Computed values

Within r2SCAN+rVV10, the reaction Si(nPr)Cl3 → Si(nPr)Cl2* + Cl* (Si(nPr)Cl3 = trichloro(propyl)silane) on a-Al2O3 (7.2 OH/nm²) (1.11 nm² cell) (remark: one patch of a glass that a learned potential made; the slab has a lower form) is found to have a Bader charge on the reacting Al atom in the transition state of 2.59 e, a Bader charge on the reacting O atom in the transition state of -1.46 e, a Bader charge on the reacting Si atom in the transition state of 2.96 e and a Bader charge on the reacting Cl atom in the transition state of -0.78 e.
Within r2SCAN+rVV10, the reaction O-AlCl2* + H → O-AlCl* + HCl (ligand's removal by a hydrogen atom; following O-H* + AlCl3 → O-AlCl2* + HCl; the grafted Al is bonded to one O and one OH of the surface) on alpha-cristobalite SiO2 (101) surface, single silanol coverage 4.9 /nm² (1.63 nm² cell) is found to have a Bader charge on the reacting Al atom in the transition state of 2.18 e, a Bader charge on the reacting Cl atom in the transition state of -0.55 e and a Bader charge on the reacting H atom in the transition state of 0.13 e.
The reaction N-H* + N-AlEt2* → (N)2AlEt* + C2H6 (later ligand exchange; following N-H* + AlEt3 → N-AlEt2* + C2H6; the grafted Al is bonded to one N and one NH2 of the surface) on NH2/H-terminated AlN(10-10), with one NH2 per surface Al and one H per surface N (0.93 nm² cell) was studied in r2SCAN+rVV10, where its Bader charge on the reacting Al atom in the transition state equals 2.44 e and its Bader charge on the reacting C atom in the transition state equals -0.54 e.
The ligand transfer F* + HCl → Cl* + HF, which hands Cl to a top Al atom (originally bonded to 5 F) on alpha-AlF3(11-20) (1.39 nm² cell) was studied in r2SCAN+rVV10, where its Bader charge on the reacting Al atom in the transition state equals 2.64 e, its Bader charge on the reacting F atom in the transition state equals -0.80 e, its Bader charge on the reacting H atom in the transition state equals 0.53 e and its Bader charge on the reacting Cl atom in the transition state equals -0.56 e.